Computed values

Within ωB97M-V//ωB97X-D3(BJ), the gas-phase ion-pair formation e⁻ + MnF2 → MnF⁺ + F⁻ + e⁻ (remark: not checked against measurements) is found to have a thermochemical threshold at 0 K of 10.17 eV. Within harmonic transition-state theory on optB88-vdW//rev-vdW-DF2, the reaction O2* → 2 O* on Ir(111) precovered with 1.2 (MeCp) per nm² (1.61 nm² cell) (remark: the same calculation in rev-vdW-DF2 missed its lab check on clean surfaces' barriers; any barrier to entering the layer is left out) is found to have a log10 of the reactive sticking coefficient at 300 °C, neglecting site blocking by the layer of 0.0. Zn diffusion via vacancies in tantalum disilicide (space group P6$_{2}$22) (on Si's site, paired with a vacancy of Si) was studied in r2SCAN (remark: not checked against measurements), where its solute–vacancy binding energy (positive = attractive) equals -0.07 eV. Within r2SCAN with half a core hole, an O atom (neighbours Ga at 1.86 Å (which has 5 O), In at 2.05 Å (5 O), In at 2.24 Å (6 O)) in indium gallium oxide (amorphous, 1 In per 1 Ga) (defect-free, quenched sample 3, 1 eV broadening, energy scale calibrated to ZnO's measured peak) (remark: such values missed their lab check; a learned potential made the glass) is found to have an oxygen K-edge photoabsorption onset (defined by σ reaching 0.25 Mb) of 531.19 eV, a centre of gravity of the oxygen K-edge X-ray absorption spectrum over 528–548 eV of 539.07 eV, an energy position of peak 1 of 4 in the O K-edge X-ray absorption near-edge structure of 532.5 eV, a photon energy of O K-edge absorption peak 2 of 4 of 534.4 eV, an O K-edge absorption peak energy (3rd of 4 peaks) of 539.9 eV and an energy of the 4th of 4 peaks in the oxygen K-edge X-ray absorption spectrum of 546.2 eV. the isolated neutral C–Kr diatomic system (lowest electronic state found, spin-unrestricted) was studied in scalar-relativistic PBE0 (remark: unlike r2SCAN's), where its excess of α over β electrons at an interatomic distance of 0.5 Å equals 0.00. gaseous TiCpMe2 (name: (cyclopentadienyl)dimethyltitanium) was studied in B2GP-PLYP-D3(BJ)//ωB97X-D3(BJ) (remark: not checked against measurements), where its vertical IP equals 6.75 eV, its adiabatic IP equals 6.50 eV, its electron affinity (vertical) equals 0.15 eV, its AEA equals 0.49 eV and its vertical electron detachment energy of the anion equals 0.67 eV. Within r2SCAN, Si (Fd-3m) with As on 0.781% of the Si sites (3.9×10²⁰ cm⁻³) (periodic array of neutral dopants, at the undoped r2SCAN lattice, site symmetry -43m) (remark: not checked against measurements) is found to have a mean radius R$_{1}$ of the first coordination shell of As of 2.429 Å, an As displacement from the substitutional site of 0.00 Å and a mean bond distance between the atom to be replaced and its first neighbours in the perfect host crystal of 2.357 Å. the gas-phase reaction SiH3(OCH2CF3) → SiH2 + CF3CH2OH was studied in transition-state theory on CCSD(T)//PBE0-D3(BJ) (remark: not checked against measurements), where its log10 of the high-pressure-limit unimolecular rate constant k∞ in s⁻¹ at 200 °C equals -22.8, its log10 of the high-pressure-limit unimolecular rate constant k∞ in s⁻¹ at 300 °C equals -16.4 and its log10 of the high-pressure-limit unimolecular rate constant k∞ in s⁻¹ at 400 °C equals -11.9. Within r2SCAN, an In atom (bonded to 5 O at 2.08 to 2.20 Å) in indium gallium oxide (amorphous, 3 In per 1 Ga) (defect-free, quenched sample 3) (remark: such values missed their lab check, which had only other elements; a learned potential made the glass) is found to have a ¹¹⁵In nuclear quadrupole coupling constant (C_Q) of -182 MHz and an electric field gradient asymmetry parameter of 0.49. Within detailed balance with unit sticking on r2SCAN+rVV10//rev-vdW-DF2, CH$_{3}$C(CH$_{2}$)CH$_{3}$ adsorbed on the Mo(110) surface (remark: the same calculation in rev-vdW-DF2 missed its lab check on binding energies) is found to have a desorption rate constant at 200 °C, log10(k/s⁻¹) of -1.8, a desorption rate constant at 300 °C, log10(k/s⁻¹) of 1.6 and a desorption rate constant at 400 °C, log10(k/s⁻¹) of 3.9. Within r2SCAN+rVV10, a capacitor at V = 0 (film: wurtzite Zn$_{0.67}$Mg$_{0.33}$O (0001), both electrodes: NbN (111) with N termination) (8 cation planes thick, ordered alloy with zigzag chains of the rarer cation, rock-salt NbN strained to fit the film, abrupt single-domain model, at the interface that the polarization points toward) (remark: not checked against measurements; an electrode reconstructed) is found to have a surface density of contacts between the film's Zn and the electrode's Nb of 7.3 per nm², a smallest interatomic separation between film-side Zn and electrode-side Nb of 3.38 Å, a mean separation of film Zn and electrode Nb atoms in contact across the interface of 3.38 Å, a surface density of contacts between the film's Mg and the electrode's Nb of 7.3 per nm², a smallest interatomic separation between film-side Mg and electrode-side Nb of 3.45 Å and a mean separation of film Mg and electrode Nb atoms in contact across the interface of 3.53 Å. the reaction 4 Ir(C2H4)2Cp(g) + 7 SiH2Cl2(g) → Ir4Si5(s) + 4 CpH(g) + 2 SiCl2(g) + 8 C2H4(g) + 10 HCl(g) was studied in ωB97M-V with measured sublimation enthalpies and rev-vdW-DF2's formation energy of the solid (remark: this method missed its lab check), where its reaction enthalpy ΔH at T = 298 K equals 4.60 eV. RhF$_{2}$⁺ formation via neutral loss of OH from RhF$_{2}$(OH)⁺ in the gas phase was studied in ωB97M-V//ωB97X-D3(BJ) (remark: not checked against measurements; a ground state's spin is unsure), where its dissociation energy at 0 K equals 1.93 eV. An O atom (in C5H7O2; bonded to C, and to Hf of the surface) of reacted acetylacetone (enol) (split into C5H7O2 (on Hf) and H (on N)) on aminated monoclinic HfO$_{2}$(001) (bridging NH$_{2}$: 3.8 nm⁻², bridging OH: 3.8 nm⁻²) (coverage 0.95 per nm²) was studied in r2SCAN ΔSCF on r2SCAN+rVV10 geometries (remark: its lab check passed, but had no case like this; the surface is metastable, as it has a lower form; other products may be lower), where its O 1s core ionization energy (relative to the vacuum level of the surface with no adsorbate, calibrated using one experimental peak) equals 536.52 eV, its O 1s core-level shift with respect to the substrate line equals 1.81 eV, its initial-state O 1s chemical shift referenced to the substrate signal equals 1.15 eV and its final-state contribution to the O 1s core-level shift relative to the substrate peak equals 0.66 eV. Within transition-state theory on r2SCAN+rVV10, HfCl4 adsorbed on a full inhibitor layer of 1,2,4-triazole (bound by triazole + OH* → C2H2N3* + H2O; 3.4 per nm²) on a-SiO$_{2}$ (4.1 OH/nm²) (1.45 nm² cell) (remark: not checked against measurements; one patch of a glass that a learned potential made; the slab has a lower form; with estimated vibrations) is found to have an Arrhenius parameter E$_{a}$ of molecular desorption at 250 °C of 1.59 eV, a log10 of the prefactor of molecular desorption in s⁻¹ at 250 °C of 18.0, a log10 of the rate coefficient for molecular desorption in s⁻¹ at 150 °C of -1.0, a log10 of the rate coefficient for molecular desorption in s⁻¹ at 250 °C of 2.6 and a log10 of the rate coefficient for molecular desorption in s⁻¹ at 350 °C of 5.1. boron-doped AlN, rocksalt phase, doping level 6.25% of cation sites (stress-free, one quasi-random Al45B3N48 cell) was studied in r2SCAN+rVV10, where its average effective coordination number of Al equals 5.8, its average first-shell bond length of Al equals 2.013 Å, its average effective coordination number of B equals 3.0, its average first-shell bond length of B equals 1.501 Å, its average effective coordination number of N equals 4.9 and its average first-shell bond length of N equals 1.915 Å.